First-principles data

1. Ni_i in a-C:H with 36 at.% H, charge state q = -1, lowest-energy site per supercell, averaged over supercells: r2SCAN (remark: this method missed its lab check; the glass is a bond-switching model) NN distance around Ni 1.91 Å
2. cubic platinum (Pt) [Fm3̄m], Ni solute substituting for Pt at the 60° dislocation with Burgers vector 1/2⟨110⟩, b = 1/2⟨110⟩, line direction ⟨110⟩, slip plane (111), defect spacing of 8.3 Å along the line: PBEsol shortest interatomic distance to Ni at the core 2.52 Å, Löwdin atomic charge of Ni at the dislocation core 0.36 e, lowest-energy site to core center distance 0.5 Å, percentage excess in Voronoi volume at its preferred site in the pristine core -1.1 %
3. extra nickel atom in H-free silicon oxycarbide glass containing 9% C, charge state q = -1, lowest-energy site per supercell, averaged over supercells: r2SCAN (remark: this method missed its lab check; the glass is a bond-switching model) NN distance around Ni 1.90 Å